DFT results

Calculations on a Cs<sub>2</sub>Ga<sub>2</sub>As<sub>2</sub>O(110) slab (C2/m) (slab thickness = 3.8 Å) with HISS+SOC yield a calculated smallest direct gap of 2.276 eV.
With PBEsol, we obtain for neutral H in an interstitial position in In<sub>5</sub>Al<sub>2</sub>PAs<sub>6</sub> (Imm2) (28-atom supercell, referenced to the pure elements) a formation energy of 1.65 eV.
With AM05, we obtain for FeCoNiGa (I-4m2) a density of states within about 0.4 eV of the Fermi level of 0.762 states/eV per atom, a spin polarisation near the Fermi level of -46.04 % and a largest spin moment on one atom of 2.655 μB.
Calculations on Ir2As2TeSe (P21) with MACE-MPA-0 (machine-learned potential) yield a transverse speed of sound in a polycrystal of 2.802 km/s and an elastic Debye temperature of 346.0 K.
Calculations on a Sn-for-Si substitution in ordered ZnGe<sub>0.5</sub>Si<sub>0.5</sub>P<sub>2</sub> (I-4) (1/4 substitution) with SCAN (remark: doubtful: it includes the strain energy of another functional's geometry) yield a substitution energy of 0.92 eV.
With r2SCAN, we obtain for Al11InP2Sb10 (Amm2) a mean distance from Al to its 4 nearest neighbours of 2.634 Å.
With SevenNet-0 (machine-learned potential), we obtain for BaNiSnGe2 (I4mm) a bulk modulus of 60 GPa.
With PBEsol, we obtain for a LaIr<sub>2</sub>PdAl<sub>4</sub>(10-10) slab (R-3m) (slab thickness = 6.1 Å) a surface energy of 1.73 J/m².